DFT results

low-density a-InGaZnO4 (ρ = 5.24 g/cm³), Zn atom (bonded to 3 O and 1 H; to 4 O without the defect; 1.72 Å from the defect) at an O vacancy holding one H (charge -1; as H on metal; the missing O was bonded to 1 In, 1 Ga and 1 Zn; nearest metals Ga at 1.7 Å, Zn at 1.9 Å, Zn at 2.9 Å, In at 3.2 Å and In at 3.6 Å) by HSE06 on r²SCAN geometries (remark: such values missed their lab check; a learned potential made the glass; it may ionize in a larger cell; metals trap two of the electrons, and in HSE06 such forms are almost never as stable as charge +1) -> ⁶⁷Zn quadrupolar coupling constant C_Q 26.4 MHz